- bixbyite In2O3 (Ia-3), N on O's site next to Si on In's site, charge 0, C1 symmetry, local vibrational mode: the 4th highest of 7 found about its light atoms: r²SCAN (remark: the structure may be metastable in r2SCAN) modal KE fraction (nearby O, higher value of 2) 0.28, proportion of the vibrational mode's kinetic energy localised on the silicon of the defect 0.21, mode kinetic energy fraction on the smaller contributor of 2 nearby O atoms 0.13, fraction of the mode's kinetic energy on an O atom 1.72 Å from the defect's Si (larger fraction of 2 such atoms) 0.12, kinetic energy distribution (KED) fraction for the more weakly contributing of 2 O atoms located 1.72 Å from the defect Si 0.09, displacement angle θ relative to ⟨110⟩ (defect Si) 2 °
- α-quartz SiO2 (P3221), B on Si's site next to S on O's site, charge -1, C1 symmetry, local vibrational mode: the highest of 2, in a phonon gap: r²SCAN proportion of the vibrational mode's kinetic energy localised on the boron of the defect 0.48, fraction of the mode's kinetic energy on a nearby Si atom (largest contribution among 3 such atoms) 0.19, fraction of the mode's kinetic energy on an O atom 1.44 Å from the defect's B (larger fraction of 2 such atoms) 0.11, fractional contribution of a nearby silicon atom to the kinetic energy of the mode (2nd highest of 3 such contributions) 0.05, mode kinetic energy fraction on the 3rd-largest contributor of 3 nearby Si atoms 0.03, kinetic energy distribution (KED) fraction for the more weakly contributing of 2 O atoms located 1.44 Å from the defect B 0.02